{"compound": "YZr3", "space_group": "Cmcm, #63", "method": "r2SCAN", "elastic constant (C44) [GPa]": 35.1, "elastic constant (C55) [GPa]": 39.3, "elastic constant (C66) [GPa]": 47.7}
{"compound": "C18H6Ca3O12", "space_group": "R-3, #148", "method": "r²SCAN+rVV10", "elastic constant (C11) [GPa]": 142, "elastic constant (C12) [GPa]": 77.7, "elastic constant (C13) [GPa]": 27.5, "elastic constant (C33) [GPa]": 27.9, "elastic constant (C44) [GPa]": 0.3, "elastic constant (C14) [GPa]": 1.6}
{"compound": "Cs2CoI4", "space_group": "Pnma, #62", "method": "r²SCAN+U+rVV10", "elastic constant (C44) [GPa]": 3.6, "elastic constant (C55) [GPa]": 4.3, "elastic constant (C66) [GPa]": 3.9}
{"compound": "Sr2Pd4AuGa3", "space_group": "P-4m2, #115", "method": "r2SCAN", "elastic constant (C11) [GPa]": 108, "elastic constant (C12) [GPa]": 66.0, "elastic constant (C13) [GPa]": 87.5, "elastic constant (C33) [GPa]": 120, "elastic constant (C44) [GPa]": 20.0, "elastic constant (C66) [GPa]": 8.4}
{"compound": "FeV4O12", "space_group": "P1", "method": "r²SCAN+U", "elastic constant (C11) [GPa]": 105, "elastic constant (C12) [GPa]": 31.3, "elastic constant (C13) [GPa]": 24.5, "elastic constant (C22) [GPa]": 91.9, "elastic constant (C23) [GPa]": 20.8, "elastic constant (C33) [GPa]": 77.0}
{"compound": "TiSnS4", "space_group": "C2/m, #12", "method": "r²SCAN+rVV10", "elastic constant (C11) [GPa]": 34.3, "elastic constant (C12) [GPa]": 17.9, "elastic constant (C13) [GPa]": 26.8, "elastic constant (C22) [GPa]": 148, "elastic constant (C23) [GPa]": 26.1, "elastic constant (C33) [GPa]": 92.5}
{"compound": "ZnNiCr4O8", "space_group": "Cm", "method": "r²SCAN+U", "elastic constant (C44) [GPa]": 26.0, "elastic constant (C55) [GPa]": 38.7, "elastic constant (C66) [GPa]": 78.3, "elastic constant (C15) [GPa]": -15.1, "elastic constant (C25) [GPa]": 15.5, "elastic constant (C35) [GPa]": 4.3}
{"compound": "Sr2CoPdO6", "space_group": "P-1, #2", "method": "r²SCAN+U", "elastic constant (C45) [GPa]": -1.0, "elastic constant (C46) [GPa]": 8.6, "elastic constant (C56) [GPa]": 3.1}
{"compound": "Sc3Se", "space_group": "Cmcm, #63", "method": "r2SCAN", "elastic constant (C44) [GPa]": 35.3, "elastic constant (C55) [GPa]": 77.7, "elastic constant (C66) [GPa]": 47.2}
{"compound": "Ti2GaAl", "space_group": "P4/mmm, #123", "method": "r2SCAN", "elastic constant (C11) [GPa]": 196, "elastic constant (C12) [GPa]": 87.6, "elastic constant (C13) [GPa]": 88.7, "elastic constant (C33) [GPa]": 199, "elastic constant (C44) [GPa]": 121, "elastic constant (C66) [GPa]": 74.8}
{"compound": "Ta4Ga2N", "space_group": "Pbam, #55", "method": "r2SCAN", "elastic constant (C11) [GPa]": 329, "elastic constant (C12) [GPa]": 156, "elastic constant (C13) [GPa]": 158, "elastic constant (C22) [GPa]": 350, "elastic constant (C23) [GPa]": 142, "elastic constant (C33) [GPa]": 321}
{"compound": "CaVMoO6", "space_group": "Cc, #9", "method": "r²SCAN+U", "elastic constant (C46) [GPa]": -17.4}
{"compound": "scandium monogermanide (ScGe)", "space_group": "Cmcm, #63", "method": "r2SCAN", "elastic constant (C11) [GPa]": 163, "elastic constant (C12) [GPa]": 55.5, "elastic constant (C13) [GPa]": 70.4, "elastic constant (C22) [GPa]": 156, "elastic constant (C23) [GPa]": 59.4, "elastic constant (C33) [GPa]": 166}
{"compound": "Sc3IrPd2", "space_group": "P4/mmm, #123", "method": "r2SCAN", "elastic constant (C11) [GPa]": 184, "elastic constant (C12) [GPa]": 107, "elastic constant (C13) [GPa]": 117, "elastic constant (C33) [GPa]": 182, "elastic constant (C44) [GPa]": 56.1, "elastic constant (C66) [GPa]": 52.9}
{"compound": "Nb10C7", "space_group": "C2/m, #12", "method": "r2SCAN", "elastic constant (C11) [GPa]": 432, "elastic constant (C12) [GPa]": 139, "elastic constant (C13) [GPa]": 131, "elastic constant (C22) [GPa]": 422, "elastic constant (C23) [GPa]": 181, "elastic constant (C33) [GPa]": 380}
{"compound": "AgGaP2S6", "space_group": "C2, #5", "method": "r²SCAN+rVV10", "elastic constant (C11) [GPa]": 115, "elastic constant (C12) [GPa]": 43.9, "elastic constant (C13) [GPa]": 5.7, "elastic constant (C22) [GPa]": 117, "elastic constant (C23) [GPa]": 6.6, "elastic constant (C33) [GPa]": 35.9}
{"compound": "La2S6O21", "space_group": "P-1", "method": "r2SCAN", "elastic constant (C45) [GPa]": -4.0, "elastic constant (C46) [GPa]": -4.7, "elastic constant (C56) [GPa]": 3.0}
{"compound": "Ni(SeO3)2", "space_group": "P21/c", "method": "r²SCAN+U", "elastic constant (C11) [GPa]": 168, "elastic constant (C12) [GPa]": 35.8, "elastic constant (C13) [GPa]": 25.9, "elastic constant (C22) [GPa]": 48.5, "elastic constant (C23) [GPa]": 38.3, "elastic constant (C33) [GPa]": 79.8}
{"compound": "LaYAu4", "space_group": "C2/m", "method": "r2SCAN", "elastic constant (C11) [GPa]": 160, "elastic constant (C12) [GPa]": 86.0, "elastic constant (C13) [GPa]": 85.0, "elastic constant (C22) [GPa]": 106, "elastic constant (C23) [GPa]": 52.7, "elastic constant (C33) [GPa]": 96.0}
{"compound": "PdAs4", "space_group": "P2_1/c, #14", "method": "r2SCAN", "elastic constant (C46) [GPa]": 2.5}
{"compound": "BaCuO2(O2)", "space_group": "P-1, #2", "method": "r2SCAN", "elastic constant (C24) [GPa]": -3.7, "elastic constant (C25) [GPa]": 0.4, "elastic constant (C26) [GPa]": 13.2, "elastic constant (C34) [GPa]": -13.1, "elastic constant (C35) [GPa]": 4.2, "elastic constant (C36) [GPa]": -14.3}
{"compound": "SrCa2TeO6", "space_group": "P2_1/c, #14", "method": "r2SCAN", "elastic constant (C46) [GPa]": -2.0}
{"compound": "CeFeSi2", "space_group": "P-1, #2", "method": "r2SCAN", "elastic constant (C45) [GPa]": -0.6, "elastic constant (C46) [GPa]": -0.4, "elastic constant (C56) [GPa]": -0.6}
{"compound": "SnGeS2", "space_group": "P2_1/m, #11", "method": "r²SCAN+rVV10", "elastic constant (C46) [GPa]": 3.7}